First-principles data

Calculations on the reaction SiH2N(CH3)2* → N(CH3)2* + SiH2* on Si/Ti-terminated C54-TiSi2(131) (axes a < b < c) with harmonic transition-state theory on optB88-vdW//rev-vdW-DF2 (remark: the same calculation in rev-vdW-DF2 missed its lab check on barriers) yield a log10 of the forward rate constant in s⁻¹ at 200 °C of 10.4, a log10 of the forward rate constant in s⁻¹ at 300 °C of 10.9, a log10 of the forward rate constant in s⁻¹ at 400 °C of 11.3 and a log10(k<sub>rev</sub>/s⁻¹) at 300 °C, per site at unit coverages of 9.3.

Calculations on NH<sub>3</sub>* decomposition to NH<sub>2</sub>* and H* on the (0001) face of ruthenium carrying 2.5 acetylacetonate groups per square nanometer (1.59 nm² cell, acac: acetylacetonate) with harmonic transition-state theory on RPBE//rev-vdW-DF2 (remark: the barrier may be too high, as the path starts above the reactants' lowest state) yield a log10 of the forward rate constant in s⁻¹ at 200 °C of -5.5, a log10 of the forward rate constant in s⁻¹ at 300 °C of -2.1, a log10 of the forward rate constant in s⁻¹ at 400 °C of 0.3, a log10(k<sub>rev</sub>/s⁻¹) at 300 °C, per site at unit coverages of -2.2 and a log₁₀ of the reaction probability per gas-surface collision at 300 °C, without blocking by the layer of -13.0.

With harmonic transition-state theory on rev-vdW-DF2, we obtain for CH<sub>2</sub>CCHCCH<sub>2</sub>* dissociation to CH<sub>2</sub>CCHCCH* + H* at the (111) surface of molybdenum (remark: this method missed its lab check on barriers) a log10 of the forward rate constant in s⁻¹ at 200 °C of 10.5, a log10 of the forward rate constant in s⁻¹ at 300 °C of 10.9, a log10 of the forward rate constant in s⁻¹ at 400 °C of 11.2 and a log10(k<sub>rev</sub>/s⁻¹) at 300 °C, per site at unit coverages of 6.4.

Calculations on the reaction Ir(EtCp)(cod)* → Ir(cod)* + (EtCp)* on Ir(211) (cod: 1,5-cyclooctadiene) with harmonic transition-state theory on RPBE//rev-vdW-DF2 yield a log10 of the forward rate constant in s⁻¹ at 200 °C of 12.1, a log10 of the forward rate constant in s⁻¹ at 300 °C of 12.4, a log10 of the forward rate constant in s⁻¹ at 400 °C of 12.7, a log10(k<sub>rev</sub>/s⁻¹) at 300 °C, per site at unit coverages of -11.5 and a log₁₀ of the surface reaction probability per collision from the gas phase at 300 °C of -2.2.

With harmonic transition-state theory on r²SCAN+rVV10//rev-vdW-DF2, we obtain for scission of chemisorbed SiHN(CH<sub>3</sub>)<sub>2</sub> into adsorbed SiN(CH<sub>3</sub>)<sub>2</sub> and adsorbed H on CsCl-type RuSi(110) with Ru/Si termination (remark: the same calculation in rev-vdW-DF2 missed its lab check on barriers) a log10 of the forward rate constant in s⁻¹ at 200 °C of 11.7, a log10 of the forward rate constant in s⁻¹ at 300 °C of 12.3, a log10 of the forward rate constant in s⁻¹ at 400 °C of 12.7 and a log10(k<sub>rev</sub>/s⁻¹) at 300 °C, per site at unit coverages of 9.9.

Calculations on the reaction Ti(NH3)Cl* → TiCl* + NH3* on N/Ti-terminated TiN(100) with harmonic transition-state theory on RPBE//rev-vdW-DF2 yield a log10 of the forward rate constant in s⁻¹ at 200 °C of 6.0, a log10 of the forward rate constant in s⁻¹ at 300 °C of 7.2, a log10 of the forward rate constant in s⁻¹ at 400 °C of 8.0 and a log10(k<sub>rev</sub>/s⁻¹) at 300 °C, per site at unit coverages of 10.7.

With harmonic transition-state theory on optB88-vdW//rev-vdW-DF2, we obtain for CH<sub>3</sub>CH* dissociation to CH<sub>2</sub>CH* + H* on the (110) face of the γ phase of TiAl, Al-terminated (remark: the same calculation in rev-vdW-DF2 missed its lab check on barriers) a log10 of the forward rate constant in s⁻¹ at 200 °C of 2.6, a log10 of the forward rate constant in s⁻¹ at 300 °C of 4.3, a log10 of the forward rate constant in s⁻¹ at 400 °C of 5.6 and a log10(k<sub>rev</sub>/s⁻¹) at 300 °C, per site at unit coverages of 4.2.

With harmonic transition-state theory on r²SCAN+rVV10//rev-vdW-DF2, we obtain for the reaction Al(C2H5)2I* → Al(C2H5)2* + I* on Al-terminated Al3Ta(110) (remark: the same calculation in rev-vdW-DF2 missed its lab check on barriers) a log10 of the forward rate constant in s⁻¹ at 200 °C of 9.2, a log10 of the forward rate constant in s⁻¹ at 300 °C of 9.7, a log10 of the forward rate constant in s⁻¹ at 400 °C of 10.1, a log10(k<sub>rev</sub>/s⁻¹) at 300 °C, per site at unit coverages of 12.2 and a log₁₀ of the surface reaction probability per collision from the gas phase at 300 °C of 0.0.

Calculations on the reaction Cu(iPr-amd)* → Cu* + iPr-amd* on Al-terminated θ-CuAl2(001) precovered with 21.9 Cu per nm² (1.83 nm² cell, iPr-amd: N,N'-diisopropylacetamidinate) with harmonic transition-state theory on r²SCAN+rVV10//rev-vdW-DF2 (remark: the same calculation in rev-vdW-DF2 missed its lab check on clean surfaces' barriers; the surface itself rearranges; the layer rearranges into a lower form than its reference; the saddle has no imaginary mode on a rigid slab; counts from the reactant's rearranged layer; the layer is metastable; may be too fast, as any rise to the separated fragments isn't counted) yield a log10 of the forward rate constant in s⁻¹ at 200 °C of 10.4, a log10 of the forward rate constant in s⁻¹ at 300 °C of 10.8 and a log10 of the forward rate constant in s⁻¹ at 400 °C of 11.0.

With harmonic transition-state theory on r²SCAN+rVV10//rev-vdW-DF2, we obtain for the reaction RhCp(CO)2* → RhCp(CO)* + CO* on Rh(111) precovered with 3.8 NH per nm² (1.57 nm² cell) (remark: the same calculation in rev-vdW-DF2 missed its lab check on clean surfaces' barriers; the slab's lower magnetic state isn't used; may be too fast, as any rise to the separated fragments isn't counted) a log10 of the forward rate constant in s⁻¹ at 200 °C of 9.8, a log10 of the forward rate constant in s⁻¹ at 300 °C of 10.3, a log10 of the forward rate constant in s⁻¹ at 400 °C of 10.7 and a log₁₀ of the reaction probability per gas-surface collision at 300 °C, without blocking by the layer of 0.0.

With harmonic transition-state theory on r²SCAN+rVV10//rev-vdW-DF2, we obtain for the reaction AlH2(EtCp)* → AlH(EtCp)* + H* on Al-terminated RuAl(100) (remark: the same calculation in rev-vdW-DF2 missed its lab check on barriers) a log10 of the forward rate constant in s⁻¹ at 200 °C of 0.1, a log10 of the forward rate constant in s⁻¹ at 300 °C of 2.4, a log10 of the forward rate constant in s⁻¹ at 400 °C of 4.1, a log10(k<sub>rev</sub>/s⁻¹) at 300 °C, per site at unit coverages of 9.8 and a log₁₀ of the surface reaction probability per collision from the gas phase at 300 °C of 0.0.

With harmonic transition-state theory on rev-vdW-DF2, we obtain for the reaction Rh(CH3C(CH2)CH3)F5* → RhF5* + CH3C(CH2)CH3* on Al/Rh-terminated RhAl(110) (remark: this method missed its lab check on barriers; only an estimate, as no saddle converged) a log10 of the forward rate constant in s⁻¹ at 200 °C of 9.8, a log10 of the forward rate constant in s⁻¹ at 300 °C of 10.4, a log10 of the forward rate constant in s⁻¹ at 400 °C of 10.9 and a log10(k<sub>rev</sub>/s⁻¹) at 300 °C, per site at unit coverages of 1.6.

Calculations on the reaction TaH2(Cp)* → TaH(Cp)* + H* on Si-terminated TaSi2(10-12) with harmonic transition-state theory on rev-vdW-DF2 (remark: this method missed its lab check on barriers; the surface itself rearranges) yield a log10 of the forward rate constant in s⁻¹ at 200 °C of 10.8, a log10 of the forward rate constant in s⁻¹ at 300 °C of 11.2 and a log10 of the forward rate constant in s⁻¹ at 400 °C of 11.5.

Calculations on WF<sub>4</sub>* dissociation to WF<sub>3</sub>* + F* at the (110) surface of tungsten with harmonic transition-state theory on optB88-vdW//rev-vdW-DF2 (remark: the same calculation in rev-vdW-DF2 missed its lab check on barriers) yield a log10 of the forward rate constant in s⁻¹ at 200 °C of 5.8, a log10 of the forward rate constant in s⁻¹ at 300 °C of 7.1, a log10 of the forward rate constant in s⁻¹ at 400 °C of 7.9, a log10(k<sub>rev</sub>/s⁻¹) at 300 °C, per site at unit coverages of 4.8 and a log₁₀ of the surface reaction probability per collision from the gas phase at 300 °C of 0.0.

Calculations on the reaction SiI* → I* + Si* on Si-terminated MnP-type RhSi(011) (axes b < a < c) with harmonic transition-state theory on optB88-vdW//rev-vdW-DF2 (remark: the same calculation in rev-vdW-DF2 missed its lab check on barriers) yield a log10 of the forward rate constant in s⁻¹ at 200 °C of 10.7, a log10 of the forward rate constant in s⁻¹ at 300 °C of 10.9, a log10 of the forward rate constant in s⁻¹ at 400 °C of 11.1 and a log10(k<sub>rev</sub>/s⁻¹) at 300 °C, per site at unit coverages of 7.9.

With harmonic transition-state theory on r²SCAN+rVV10//rev-vdW-DF2, we obtain for the reaction AlH3* + CuCl* → AlH3Cl* + Cu* on Cu(111) (remark: the same calculation in rev-vdW-DF2 missed its lab check on barriers; a lower path, on which other bonds change too, may exist; further bonds break past the saddle) a log10 of the forward rate constant in s⁻¹ at 200 °C, per site at unit coverages of 9.7, a log10 of the forward rate constant in s⁻¹ at 300 °C, per site at unit coverages of 10.2, a log10 of the forward rate constant in s⁻¹ at 400 °C, per site at unit coverages of 10.5 and a log10(k<sub>rev</sub>/s⁻¹) at 300 °C, per site at unit coverages of 7.7.

With harmonic transition-state theory on rev-vdW-DF2, we obtain for the reaction CH2NC* → CHNC* + H* on Ni-terminated δ-Ni2Si(100) (axes b < a < c) (remark: this method missed its lab check on barriers) a log10 of the forward rate constant in s⁻¹ at 200 °C of 6.0, a log10 of the forward rate constant in s⁻¹ at 300 °C of 7.2, a log10 of the forward rate constant in s⁻¹ at 400 °C of 8.0 and a log10(k<sub>rev</sub>/s⁻¹) at 300 °C, per site at unit coverages of 10.4.

With harmonic transition-state theory on optB88-vdW//rev-vdW-DF2, we obtain for the dissociation of adsorbed CH<sub>3</sub>CH<sub>2</sub>CH<sub>2</sub>N(CH<sub>3</sub>)CH<sub>3</sub> into adsorbed CH<sub>3</sub>CHCH<sub>2</sub>N(CH<sub>3</sub>)CH<sub>3</sub> and H on the Ni/Si-terminated NiSi(111) surface (remark: the same calculation in rev-vdW-DF2 missed its lab check on barriers) a log10 of the forward rate constant in s⁻¹ at 200 °C of -0.6, a log10 of the forward rate constant in s⁻¹ at 300 °C of 1.6, a log10 of the forward rate constant in s⁻¹ at 400 °C of 3.2, a log10(k<sub>rev</sub>/s⁻¹) at 300 °C, per site at unit coverages of -3.2 and a log₁₀ of the surface reaction probability per collision from the gas phase at 300 °C of -4.1.

With harmonic transition-state theory on rev-vdW-DF2, we obtain for the reaction Mo(HI)(NH)* → Mo(NH)* + HI* on Mo/N-terminated β-Mo2N(001) (remark: this method missed its lab check on barriers) a log10 of the forward rate constant in s⁻¹ at 200 °C of 9.2, a log10 of the forward rate constant in s⁻¹ at 300 °C of 9.9 and a log10 of the forward rate constant in s⁻¹ at 400 °C of 10.3.

With harmonic transition-state theory on rev-vdW-DF2, we obtain for the reaction SiH3I* → SiH2I* + H* on Si-terminated ZrSi2(021) (axes c < a < b) (remark: this method missed its lab check on barriers) a log10 of the forward rate constant in s⁻¹ at 200 °C of 11.3, a log10 of the forward rate constant in s⁻¹ at 300 °C of 11.6, a log10 of the forward rate constant in s⁻¹ at 400 °C of 11.8, a log10(k<sub>rev</sub>/s⁻¹) at 300 °C, per site at unit coverages of 0.9 and a log₁₀ of the surface reaction probability per collision from the gas phase at 300 °C of -0.3.

With harmonic transition-state theory on r²SCAN+rVV10//rev-vdW-DF2, we obtain for the reaction Co(tmeda)Cl2* → CoCl2* + tmeda* on Si-terminated CoSi2(111) (tmeda: tetramethylethylenediamine) (remark: the same calculation in rev-vdW-DF2 missed its lab check on barriers; the barrier may be far too high, as the path may not begin at the reactant's lowest pose; only an estimate, as no saddle converged) a log10 of the forward rate constant in s⁻¹ at 200 °C of 9.1, a log10 of the forward rate constant in s⁻¹ at 300 °C of 9.4, a log10 of the forward rate constant in s⁻¹ at 400 °C of 9.7, a log10(k<sub>rev</sub>/s⁻¹) at 300 °C, per site at unit coverages of 6.3 and a log₁₀ of the surface reaction probability per collision from the gas phase at 300 °C of 0.0.